Calculated properties

An isolated sheet of rhombohedral BiSnSbSe4 (R3m) (number of layers: 1) was studied in LDA (remark: doubtful), where its electron affinity (EA) equals 5.2 eV.

tetragonal FeAlLa2O6 (P4/mmm) was studied in r2SCAN, where its largest atomic spin magnetic moment equals 4.124 μB.

Within PBEsol, the (001) facet of monoclinic WMgO4 (7.5 Å thick film) is found to have an electron affinity (EA) of 4.0 eV.

The (100) facet of tetragonal NbSiAs (P4/nmm) (5.2 Å thick film) was studied in PBEsol, where its mean NN distance equals 2.568 angstrom, its slab thickness between the outermost nuclei equals 3.464 angstrom and its minimum interatomic distance equals 2.455 angstrom.